First-principles data

* triclinic KGa2PS6 (P1): DFT-HSE06 atomic volume 24.2 Å³/atom
* Fe3Pd13 (Amm2): DFT-r2SCAN modulus of elasticity in shear 61 GPa, E 164 GPa
* LiAgI2 (P3m1): DFT-HSE06 calculated minimum direct band gap 3.34 eV, calculated band gap with SOC 3.07 eV
* schafarzikite-type CoSb2O4: r2SCAN+U atomic volume 15.5 Å³/atom
* tetragonal CdZn4Se5 (I-4): DD-r2SCANH with spin-orbit coupling offset of the lowest direct gap above the band gap computed with DD-r²SCANH 0.00 eV
* moganite (silica) (C2/c): DFT-r2SCAN enthalpy of formation -3.02 eV atom⁻¹; vs experiment: SiO2 (c II, P3121): formation enthalpy = -910.7 kJ/mol (298.15 K, crystalline form stable below 848 K)
* monoclinic Ba3SrN2F2 (Cm), (0 1 0) face, atoms: as cut: DD-RSH-CAM, as a correction to r2SCAN DD-RSH-CAM ionization potential 3.97 eV, DD-RSH-CAM electron affinity 1.01 eV
* hexagonal Ni2As (P-62m), (30-32) face, spin-unpolarized: DFT-r2SCAN surface energy 0.96 J/m^2